We ran transition-state theory on r2SCAN+rVV10 on the reaction N-H* + HfCpCl3 → N-Hf(C5H5)Cl2* + HCl (HfCpCl3 = trichloro(cyclopentadienyl)hafnium) at a full inhibitor layer of acetic acid (bound by AcOH + NH2* → C2H3O2* + NH3; 4.3 per nm²) on non-crystalline Si3N4 with 4.3 surface NH2 and 4.3 surface NH per square nanometer (A = 1.16 nm², P = 10 Pa) (remark: not checked against measurements; its edge-sharing tetrahedra may be unusually reactive; one patch of a glass that a learned potential made; the slab has a lower form; with estimated vibrations) and found that its log10 of the net rate per site in s⁻¹, ignoring competing reactions (150 °C) is -12.9, its log10 of the net rate per site in s⁻¹, ignoring competing reactions (250 °C) is -11.2 and its log10 of the net rate per site in s⁻¹, ignoring competing reactions (350 °C) is -10.0. When a Ga atom (bonded to 4 O; 3.61 Å from the defect) at an O vacancy (charge 0; the missing O was bonded to 2 In and 1 Zn; nearest metals In at 1.8 Å, Zn at 2.1 Å, In at 2.5 Å, Ga at 3.1 Å and Ga at 3.6 Å) in InGaZnO4 in a low-density amorphous state at 5.24 g/cm³ is calculated with HSE06 on r2SCAN geometries (remark: such values missed their lab check; a learned potential made the glass), the quadrupole coupling C_Q of ⁷¹Ga is 19.0 MHz. When the gas-phase dissociation CrO(OH) → Cr(OH) + O is calculated with r2SCAN-D4//ωB97X-D3(BJ) (remark: not checked against measurements), the bond dissociation energy at 0 K is 5.62 eV. We ran ωB97M-V//ωB97X-D3(BJ) on the gas-phase dissociation Mg(SMe)2⁻ → Mg(SMe) + SMe⁻ (remark: not checked against measurements) and found that its dissociation energy at 0 K is 2.22 eV. When the reaction Hf(NMe2)4 → C8H23HfN4* + H* (by C-H scission; Hf(NMe2)4 = tetrakis(dimethylamido)hafnium) at a full inhibitor layer of methanesulfonic acid (bound by MeSO3H → CH3SO3* + ½ H2; 6.1 per nm²), less one molecule per cell, on bare W(110) (1.48 nm² cell) is calculated with optB88-vdW//r2SCAN+rVV10 (remark: not checked against measurements; a lower path may exist; an unconfirmed saddle; its electronic state is in doubt; the inhibitors move aside, over an unknown barrier), the activation barrier (from the adsorbed state) is 1.70 eV. We ran r2SCAN+rVV10//rev-vdW-DF2 on solid Ni(C7H14NS2)2 (C7H14NS2 has SMILES CCCN(CCC)C(=S)[S-]) (molecular crystal, SG P-1, 2 f.u./primitive cell, disordered structure treated as ordered) (remark: the same calculation in rev-vdW-DF2 missed its lab check on differences between like compounds) and found that its static sublimation energy (no vibrations) is 186.8 kJ/mol and its sublimation enthalpy at 298 K is 183.6 kJ/mol. We ran DFT-HSE06 on an N atom (bonded to 4 Ga at 1.95 Å; 1.0 Å into the Al0.25Ga0.75N from the interface at the Ga face (0001) of GaN) in a stack of pseudomorphic Al0.25Ga0.75N layer on a GaN(0001) substrate (remark: one small model of the interface; the alloy is an ordered stand-in) and found that its intrinsic-atomic-orbital (IAO) charge of N (ground state) is -0.86 e. We ran ωB97X-D3(BJ) on the reactant-complex minimum on the gas-phase potential energy surface for the oxidative addition IrCl3 + SiH4 → IrH(SiH3)Cl3 (triplet electronic state) and found that its Si-H distance (bond that the reaction breaks) is 1.49 Å, its Si-H Mayer bond order (bond that the reaction breaks) is 0.93, its Ir-Si distance (bond that the reaction forms) is 3.56 Å, its Ir-Si Mayer bond order (bond that the reaction forms) is 0.07, its Ir-H distance (bond that the reaction forms) is 3.22 Å and its Ir-H Mayer bond order (bond that the reaction forms) is 0.00. We ran scalar-relativistic ωB97M-V on an isolated C⁰–Hg⁰ atom pair (lowest-lying state found, classical elastic scattering, repulsive part of the interaction, vs. relative kinetic energy) (remark: not checked against measurements) and found that its momentum-transfer cross section (at 100 eV) is 2.84 Å², its momentum-transfer cross section (at 300 eV) is 1.69 Å², its momentum-transfer cross section (at 1000 eV) is 0.856 Å² and its momentum-transfer cross section (at 3000 eV) is 0.397 Å². We ran rev-vdW-DF2 on BOC(CH3)(CHC(CH3)(O))/Mo(321) (remark: this method missed its lab check; some starts fell apart, so it may be short-lived) and found that its formation energy (against BH3(g), H2O(g), CH4(g) and H2(g)) is 0.72 eV. We ran r2SCAN with HSE06 band edges on a substitutional iridium impurity at the hafnium site in baddeleyite-type HfO2 and found that its zero phonon line (electron capture at charge 0) is 3.09 eV, its relaxation energy (electron capture at charge 0) is 0.87 eV, its mean phonon energy (electron capture at charge 0) is 65 meV, its lower bound on the Huang Rhys factor (electron capture at charge 0) is 13.4, its classical barrier to nonradiative capture (electron capture at charge 0) is 1.42 eV and its emission width at 300 K (electron capture at charge 0) is 0.61 eV. We ran DFT-PBEsol on diffusion of the Sc self-interstitial along the Σ11 (113)[1-10] symmetric tilt grain boundary in L12 Al3Sc (remark: not checked against measurements; a path might leave an antisite behind; may depend on the cell's width) and found that its migration barrier (along [33-2]) is 2.72 eV.